Crystal & Symmetry & Method & Remark & Mixing energy relative to Mg2MnI6 and Mg2MnBr6 in the P-31m structure [meV per atom] \\
\hline
Mg2MnI3Br3 & P1 & PBEsol & doubtful: it includes the strain energy of another functional's geometry & 9.986 \\